Computed values

| Formula | System | Method | Remark | Result |
|---|---|---|---|---|
| nitrogen segregated at the Rh(111)∥TiN(001) coincidence interface | 1 solute per 1.00 nm², 16:11 surface unit cell match, twist angle 4.3°, TiN strain 2.4% and -0.8% | r2SCAN | not checked against measurements; an idealized interface, with no sites tried inside the TiN; the host has moments that may be an artifact | free-surface segregation energy from an interstitial site in bulk Rh (negative if bound), solute on the TiN fracture surface -0.76 eV |
| B at the fcc Rh Σ5 (210)[001] symmetric tilt GB | area per solute atom of 0.81 nm² | r2SCAN | not checked against measurements; the host has moments that may be an artifact | free surface segregation energy of an interstitial solute relative to bulk Rh, solute left in place on cleaving (< 0 when bound) -0.77 eV |